Calculated properties

rev-vdW-DF2 gives Cu at the coincidence interface of Ru(0001) with two sheets of graphene (one solute atom per 0.82 nm², matched at 13:16 surface cells, rotated by 13.9°, graphene strained by -1% and -1%) (remark: the same calculation in r2SCAN missed its lab check; an idealized interface, with no sites tried inside the graphene) a Rice-Wang change in the work of separation per solute atom (negative if embrittling) (solute on the graphene fracture surface) of 3.20 eV.
HSE06 on r2SCAN geometries gives a Zn atom (bonded to 4 O at 1.89 to 2.14 Å) in amorphous In-Ga-Zn-O (In:Ga:Zn = 1:4:1) (quenched sample no. 1, free of defects) (remark: such values missed their lab check; a learned potential made the glass) a quadrupole coupling C_Q of ⁶⁷Zn of 19.7 MHz.
DD-PBE0 on HSE06 geometries predicts that O-site C (C$_{\mathrm{O}}$) in monoclinic ZrO$_2$ in P2$_1$/c (charge -1, spin 1/2, on the O site with 4 Zr at a mean 2.21 Å, about C1 symmetry, nucleus: O with 4 Zr at 2.14 to 2.32 Å, 2.69 Å from the atom with the most spin) (remark: this charge is never the stable one) has an isotropic ¹⁷O hyperfine coupling a of -16.6 MHz, an axial ¹⁷O hyperfine coupling b (A∥ = a + 2b) of -5.37 MHz, a quadrupole coupling eQVzz/h of ¹⁷O of -0.82 MHz and a net spin on the atom (in its Voronoi cell) of 0.036 electrons.
r²SCAN gives wurtzite-type Ga$_{0.75}$Sc$_{0.25}$N with aluminum substituted on 16.7% of the cation sites (zero pressure, one Ga$_{28}$Sc$_{12}$Al$_8$N$_{48}$ SQS) a lattice constant a of 3.262 Å and a lattice constant c of 5.164 Å.
GGA-PBEsol gives an individual Co atom on the (0001) surface of Ti (remark: the same calculation in r2SCAN+rVV10 missed its lab check on barriers; the program warned about an electronic state; functionals disagree on its spin) a hopping diffusion barrier in the easiest direction of 0.277 eV.
PBEsol (partly with r2SCAN force constants) + T-matrix and Boltzmann transport gives C-site vanadium in 4H-SiC (polytype 4H, cubic-like (k) C position, uncharged, 3 unpaired e⁻, V displaced on relaxation to an interstitial-like position next to the vacated site, 1E20 defects/cm3, directional mean) (remark: the same calculation in r2SCAN missed its lab check; leaves out scattering by the defect's spin or reorientation; from a small supercell, whose images affect the defect strongly) a lattice thermal conductivity at 200 K of 262 W/(m K), a lattice thermal conductivity at 400 K of 114 W/(m K) and a lattice thermal conductivity at 600 K of 78.6 W/(m K).
scalar-relativistic ωB97M-V gives a free pair of neutral bromine and technetium atoms (lowest state identified, atoms colliding head-on, vs. initial relative kinetic energy) (remark: not checked against measurements) a distance of closest approach (at 1 eV) of 1.837 Å, a distance of closest approach (at 3 eV) of 1.763 Å, a distance of closest approach (at 10 eV) of 1.609 Å, a distance of closest approach (at 30 eV) of 1.397 Å, a distance of closest approach (at 100 eV) of 1.132 Å and a distance of closest approach (at 300 eV) of 0.888 Å.
PBE0-D3(BJ) gives gaseous Hf(NMe2)4(PH3) a dipole moment of 1.73 D, a HOMO energy of -5.44 eV, a computed HOMO-LUMO gap of 5.03 eV, a zero-point energy of 921.5 kJ/mol, a standard entropy at 298 K of 687 J/(mol K) and a harmonic wavenumber of the strongest infrared band of 990 cm-1.
RPBE//rev-vdW-DF2 predicts that the bond-breaking step that turns adsorbed CH$_3$CH(CH$_3$)NCCH$_3$ into adsorbed CH$_3$CH(CH$_3$)NCCH$_2$ plus hydrogen adatom on Al/Ni-terminated NiAl(110) has an activation barrier from the adsorbed reactant of 1.49 eV.
r2SCAN+rVV10 predicts that the reaction Hf(CH3COO)* + CH3COOH(g) → Hf(CH3COO)2* + H* (on O) at a top Hf atom (originally bonded to 6 O) on uncovered monoclinic HfO$_2$ ($\bar{1}$11) (1.31 nm² surface cell) (remark: not checked against measurements; a state may be metastable) has a reaction energy of the ligand's uptake of -2.19 eV.
r2SCAN+rVV10 predicts that Y-substituted polar orthorhombic Hf$_{0.5}$Zr$_{0.5}$O$_2$ with Y on 6.25% of cation sites and 1.56% of the O sites vacant to compensate it (ε = 0% (biaxial), (001) film, Hf$_{15}$Zr$_{15}$Y$_2$O$_{63}$ SQS supercell, uniform P reversal along the tetragonal-mediated path) has a volume per cation site (at the transition state) of 33.87 Å³ and a computed band gap (at the transition state) of 4.2 eV.
scalar-relativistic r2SCAN gives a free pair of neutral chromium and germanium atoms (lowest-energy state found, classical scattering from the repulsive branch, as a function of c.m. collision energy) (remark: not checked against measurements) a momentum-transfer cross section (at 100 eV) of 3.67 Å², a momentum-transfer cross section (at 300 eV) of 2.23 Å², a momentum-transfer cross section (at 1000 eV) of 1.14 Å² and a momentum-transfer cross section (at 3000 eV) of 0.581 Å².
harmonic transition-state theory on r2SCAN+rVV10//rev-vdW-DF2 gives Al(CH₃)Cl₂* → AlCl₂* + CH₃* on Al-terminated Al₃Ta(110) (remark: the same calculation in rev-vdW-DF2 missed its lab check on barriers; the saddle has no imaginary mode on a rigid slab) a log10 of the forward rate constant in s⁻¹ (200 °C) of 3.7, a log10 of the forward rate constant in s⁻¹ (300 °C) of 5.2, a log10 of the forward rate constant in s⁻¹ (400 °C) of 6.3, a log10 of the backward rate constant in s⁻¹ (300 °C, per site at unit coverages) of 10.9 and a log10 of the reaction probability per collision from the gas (300 °C) of 0.0.
r2SCAN (VASP) gives magnesium on a boron site at a coherent twin boundary (CTB) on (111) in BP in F$\bar{4}$3m (ortho-twin, in the -1 charge state) a Bader charge of Mg (on the site nearest the fault plane) of 1.5 e, a shortest Mg-P distance (on the site nearest the fault plane) of 2.271 Å, a displacement of Mg off its site (on the site nearest the fault plane) of 0.03 Å, a Bader charge of Mg (far from the fault) of 1.5 e, a shortest Mg-P distance (far from the fault) of 2.269 Å and a displacement of Mg off its site (far from the fault) of 0.02 Å.
ωB97M(2)//PBE0-D3(BJ) predicts that the gas-phase reaction Bi(NHtBu)3 → Bi(NHtBu)2 + NHtBu (remark: not checked against measurements) has a bond dissociation enthalpy at 298 K of 229.9 kJ/mol.
LAK on r2SCAN geometries gives an O atom (neighbours Zn at 2.03 Å (which has 4 O), Zn at 2.03 Å (4 O), In at 2.15 Å (5 O), In at 2.15 Å (4 O); 3.0 Å from the defect) at an O vacancy (charge +1; the missing O was bonded to 3 In and 1 Zn; nearest metals In at 2.3 Å, Zn at 2.5 Å, In at 2.5 Å, In at 2.6 Å and In at 3.0 Å) in amorphous In-Ga-Zn oxide (In:Ga:Zn = 1:3:6) (remark: not checked against measurements; a learned potential made the glass; it may ionize in a larger cell; this form is never the stable one in HSE06) an isotropic ¹⁷O hyperfine coupling of -138 MHz, a principal ¹⁷O hyperfine value (smallest in size) of -127 MHz, a principal ¹⁷O hyperfine value (middle in size) of -127 MHz and a principal ¹⁷O hyperfine value (largest in size) of -160 MHz.
ωB97M-V without VV10//ωB97X-D3(BJ) predicts that gaseous MgH(OEt) (name: ethoxohydridomagnesium) (remark: not checked against measurements) has a mean static electronic polarizability of 8.64 Å³.
harmonic transition-state theory on RPBE//rev-vdW-DF2 predicts that the reaction Mo(C6H6)2* → Mo(cyclo[CCHCHCHCHCH])(C6H6)* + H* on Mo(110) has a log10 of the forward rate constant in s⁻¹ (200 °C) of 7.2, a log10 of the forward rate constant in s⁻¹ (300 °C) of 8.3, a log10 of the forward rate constant in s⁻¹ (400 °C) of 9.0, a log10 of the backward rate constant in s⁻¹ (300 °C, per site at unit coverages) of -14.4 and a log10 of the reaction probability per collision from the gas (300 °C) of -6.2.
HSE gives an interstitial O2 molecule in amorphous In-Ga-Zn oxide (In:Ga:Zn = 1:1:2) (at a site beside a void where it rests at charge 0 as a triplet O2 molecule, with O bonded to no metal, and O bonded to no metal) (remark: a learned potential made the glass; not checked against measurements, and a related check on crystals missed; one site in one model) an effective correlation energy U of -0.10 eV.
DFT-LDA gives a cell of 16 MgO formula units in the NaCl structure with 1 Be substituting for Mg ((111) film at -2% biaxial strain, space group Cm, pseudocubic axes a ≤ b ≤ c) (remark: the same calculation in PBEsol on the r2SCAN+rVV10 structure missed its lab check) an optical permittivity along a of 3.11, an optical permittivity along b of 3.11 and an optical permittivity along c of 3.11.
r²SCAN predicts that the asymmetric 44.4° grain boundary (1 -11 5)/(-1 -1 1) (Σ21) in fluorite PtAl2 has an excess volume per area of -0.29 Å, a shortest Al-Al distance of 2.62 Å, a shortest Al-Pt distance of 2.42 Å and a shortest Pt-Pt distance of 2.84 Å.
r²SCAN predicts that an additional H atom in a-Ru$_{50}$Ta$_{50}$ (average over simulation cells) (remark: this method missed its lab check on diffusion barriers; a learned potential made the glass) has a zero-point correction to the solution energy at the most stable site (from H2 gas) of 0.09 eV, a zero-point correction to the activation energy of permeation (from H2 gas) of 0.08 eV and a zero-point correction to the activation energy of diffusion of -0.01 eV.
HISS gives an O dangling bond (backed by two Al) with added H near the interface of amorphous Al2O3 on monolayer MoS2 (1.8 Å into the amorphous Al2O3 from interface 1) (remark: one site in one model; a lower structure may be missing; not checked against measurements) a binding energy (positive if bound) relative to a free H atom (charge 0 before and after) of 5.49 eV, a binding energy (positive if bound) relative to a free H atom (Fermi level at the VBM of monolayer MoS2) of 5.49 eV, a binding energy (positive if bound) relative to a free H atom (Fermi level at mid-gap of monolayer MoS2) of 4.50 eV and a binding energy (positive if bound) relative to a free H atom (Fermi level at the CBM of monolayer MoS2) of 3.43 eV.
ωB97M-V//ωB97X-D3(BJ) predicts that the appearance of Cl⁺ from gaseous GaCl$_2$ under electron impact (co-products: GaCl + 2 e⁻) (remark: not checked against measurements) has a thermochemical threshold energy at 0 K of 14.95 eV.
r2SCAN with half a core hole gives an O atom (neighbours In at 2.06 Å (which has 5 O), In at 2.08 Å (6 O), In at 2.18 Å (5 O)) in amorphous In-Ga-Zn-O (In:Ga:Zn = 10:1:1) (pristine, quenched model 3, 1 eV broadening, energies calibrated against the measured ZnO peak) (remark: such values missed their lab check; a learned potential made the glass) an onset of the O K-edge absorption (where the cross-section reaches 0.25 Mb) of 531.02 eV, a centroid of the O K-edge absorption (over 528 to 548 eV) of 538.31 eV, a peak energy of the O K-edge absorption (1st of 4 peaks) of 533.2 eV, a peak energy of the O K-edge absorption (2nd of 4 peaks) of 536.1 eV, a peak energy of the O K-edge absorption (3rd of 4 peaks) of 540.6 eV and a peak energy of the O K-edge absorption (4th of 4 peaks) of 544.2 eV.
transition-state theory on rev-vdW-DF2//r2SCAN+rVV10 gives the reaction HfCp(NMe2)3 → C11H22HfN3* + H* (by C-H scission; HfCp(NMe2)3 = (cyclopentadienyl)tris(dimethylamido)hafnium) at a full inhibitor layer of ethanethiol (bound by EtSH → C2H5S* + ½ H2; 6.1 per nm²), less one molecule per cell, on bare Cu(111) surface (1.48 nm² supercell, gas pressure 10 Pa) (remark: not checked against measurements; a product has no bond to the surface, and might desorb; assumes that the H is carried off; the inhibitors move aside, over an unknown barrier; with estimated vibrations) a log10 of the net rate per site in s⁻¹, ignoring competing reactions (150 °C) of -14.7, a log10 of the net rate per site in s⁻¹, ignoring competing reactions (250 °C) of -12.4 and a log10 of the net rate per site in s⁻¹, ignoring competing reactions (350 °C) of -10.8.
RPBE on r2SCAN geometries predicts that a vacant Ta site in amorphous Ta$_{50}$C$_{25}$N$_{25}$ (mean of the per-site values) (remark: not checked against measurements; a learned potential made the glass; sites were chosen for an easy hop of the host's atom) has a formation energy (against bulk Ta) of 2.42 eV.
harmonic transition-state theory on RPBE//rev-vdW-DF2 predicts that CH$_3$CH$_2$CH$_2$C* → CH$_2$CH$_2$CH$_2$C* + H* on Ru(0001) has a log10 of the forward rate constant in s⁻¹ (200 °C) of 3.6, a log10 of the forward rate constant in s⁻¹ (300 °C) of 5.0, a log10 of the forward rate constant in s⁻¹ (400 °C) of 6.1 and a log10 of the backward rate constant in s⁻¹ (300 °C, per site at unit coverages) of 6.0.
harmonic transition-state theory on r2SCAN+rVV10//rev-vdW-DF2 predicts that the MoSi$_2$(10$\bar{1}$1) surface reaction SiH$_2$I$_2$* → SiHI$_2$* + H* (hexagonal crystal structure, Si-terminated slab) (remark: the same calculation in rev-vdW-DF2 missed its lab check on barriers; the saddle is mainly another motion than the bond's breaking; further bonds break past the saddle) has a log10 of the forward rate constant in s⁻¹ (200 °C) of 10.3, a log10 of the forward rate constant in s⁻¹ (300 °C) of 10.6, a log10 of the forward rate constant in s⁻¹ (400 °C) of 10.8 and a log10 of the reaction probability per collision from the gas (300 °C) of -1.1.
HISS predicts that H_i defect in amorphous In-Ga-Zn oxide, cation ratio In:Ga:Zn = 4:1:1 (174-atom supercell, sample 7, E$_F$ at the CBM, referenced to ½H$_2$) (remark: a learned potential made the glass; not checked against measurements; corrected for the glass's own relaxation) has a formation energy at the most stable site (charge +1) of -0.94 eV.
r²SCAN gives an O atom (bonded to 2 In, 1 Ga and 1 Zn; 3.14 Å from the defect) at interstitial H (charge -1; as a hydroxyl; nearest metals Ga at 2.5 Å, Ga at 2.6 Å, Zn at 2.6 Å, Ga at 2.8 Å and Zn at 2.9 Å) in non-crystalline InGaZnO$_4$ formed by cooling at 270 kelvin per picosecond (remark: such values missed their lab check; a learned potential made the glass; it may ionize in a larger cell; metals trap two of the electrons, and in HSE06 such forms are almost never as stable as charge +1) a quadrupole coupling C_Q of ¹⁷O of -2.68 MHz and a field-gradient asymmetry η of 0.16.
r²SCAN predicts that WCoP in Pnma (r2SCAN structure, axes b < a < c) has a product ρλ of resistivity and mean free path (constant mean free path, along a) of 43.1 ×10⁻¹⁶ Ω m², a product ρλ of resistivity and mean free path (constant mean free path, along b) of 14.7 ×10⁻¹⁶ Ω m², a product ρλ of resistivity and mean free path (constant mean free path, along c) of 21.2 ×10⁻¹⁶ Ω m² and a product ρλ of resistivity and mean free path (constant mean free path, from the conductivity's mean over directions) of 21.7 ×10⁻¹⁶ Ω m².